formula & space group & method & result \\
\hline
CsSc7Ir6Pt2Al3Te2 & Pmmm & DFT-r2SCAN & density 9.14 g/cm³; energy above competing phases 38 meV/atom; cohesive energy 5.86 eV/atom; states at Fermi level 0.20 per eV per atom \\
AlSi2C2N(100) & Cmc21 & DFT-r2SCAN & surface energy 2.34 J/m2 \\
Ti16N21 & C2/m & DFT-r2SCAN & shear modulus 140 GPa; Young's modulus 348 GPa \\
BaAl3Si & P4/nmm & DFT-r2SCAN & bulk modulus 58 GPa \\
ThFeAl & P-62m & DFT-r2SCAN & net moment 0.00 μB/atom \\
Al16AsP15 & P2/m & DFT-r2SCAN & density 2.43 g/cm³; energy above competing phases 38 meV/atom; cohesive energy 4.17 eV/atom \\
Gd3ZnO(100) & Pm-3m & r²SCAN+rVV10 & surface energy 1.15 J/m2 \\
GaAl8N9 & P3m1 & DFT-r2SCAN & bulk modulus 209 GPa \\